First-principles data

γ-MoNi3, +1.2% biaxial strain parallel to (010); hybrid DFT (HSE06); density of states within about 0.2 eV of the Fermi energy 0.441 states/eV per atom; strain-induced change in total energy 4.818 meV atom⁻¹; direction-averaged in-plane stress σ_ip (positive for tension) 5.436 GPa
AuCu2Ag in P4/mmm, tetragonal; OFR2; density of states within about 0.2 eV of the Fermi energy 0.262 states/eV per atom; Fermi-surface average of v_F 8.848 10⁵ m/s
Zr2Si (dizirconium silicide) in I4/mcm, tetragonal, -2.4% uniaxial deformation along [110]; v2-sregTM; density of states within about 0.2 eV of the Fermi energy 0.553 states/eV per atom
ordered Mg0.25Zn0.75Ni in P4/mmm, tetragonal; optB86b-vdW; density of states within about 0.2 eV of the Fermi energy 0.282 states/eV per atom